First-principles data

compound  symmetry  method  remark  result
NbS  P-6m2  r²SCAN + Boltzmann transport  this method missed its lab check  electron mean free path at 295 K, as ρλ over the phonon-limited resistivity (along a) 4.18 nm; electron mean free path at 295 K, as ρλ over the phonon-limited resistivity (along c) 4.90 nm; current-weighted electron mean free path at 295 K (along a) 4.45 nm; current-weighted electron mean free path at 295 K (along c) 5.15 nm
Cu2ScSi2  I4/mmm  PBEsol + Boltzmann transport  the same calculation in r2SCAN missed its lab check  electron mean free path at 295 K, as ρλ over the phonon-limited resistivity (along a) 19.8 nm; electron mean free path at 295 K, as ρλ over the phonon-limited resistivity (along c) 17.2 nm; current-weighted electron mean free path at 295 K (along a) 21.0 nm; current-weighted electron mean free path at 295 K (along c) 17.6 nm
B2 MgAu  Pm-3m  r²SCAN with spin–orbit coupling + Boltzmann transport  the same calculation in r2SCAN missed its lab check  electron mean free path at 295 K, as ρλ over the phonon-limited resistivity 12.8 nm; current-weighted electron mean free path at 295 K 13.7 nm
CrB-type YSi  Cmcm  r²SCAN with spin–orbit coupling + Boltzmann transport  the same calculation in r2SCAN missed its lab check  electron mean free path at 295 K, as ρλ over the phonon-limited resistivity (along a) 8.23 nm; electron mean free path at 295 K, as ρλ over the phonon-limited resistivity (along b) 9.00 nm; electron mean free path at 295 K, as ρλ over the phonon-limited resistivity (along c) 6.98 nm; current-weighted electron mean free path at 295 K (along a) 8.25 nm; current-weighted electron mean free path at 295 K (along b) 9.28 nm; current-weighted electron mean free path at 295 K (along c) 7.75 nm